First-principles data

At the DFT-r2SCAN level, strontium magnesium tetrafluoride in Cmc2_1 shows a calculated Eg^dir of 7.79 eV. At the DFT-r2SCAN level, K4Cu3PdF12 in Im-3m shows a formation energy from the elements of -2.31 eV per atom.